* Li3NbO3 in Pm: r2SCAN mass density 4.34 g cm⁻³, energy above the lowest-energy combination of other phases 61 meV/atom, cohesive energy (E_coh) 5.09 eV atom⁻¹
* corundum-type Ga2O3, without spin polarization: r2SCAN formation energy -2.07 eV atom⁻¹ [expt.: Ga2O3 (monoclinic, C2/m): formation enthalpy -1089.1 kJ/mol (298 K)]
* SrNbWO6 in Amm2: r2SCAN mass density 6.37 g cm⁻³, energy above the lowest-energy combination of other phases 57 meV/atom, cohesive energy (E_coh) 6.52 eV atom⁻¹, total density of states (TDOS) at EF 0.12 per eV per atom
* CdTe (13-41) surface in R-3: r2SCAN+rVV10 γ_surf 0.28 J m-2
* Mn2CrTe3 in Ibam: r2SCAN formation energy -0.45 eV atom⁻¹
* Os4Ge3 in Pnma, without spin polarization: r2SCAN atomic volume 14.0 A^3/atom
* VPd6Sb in Fm-3m: r2SCAN magnetic moment 0.00 μ_B/atom
* Sc3VFe5 in R-3m: r2SCAN bulk elastic modulus 106 GPa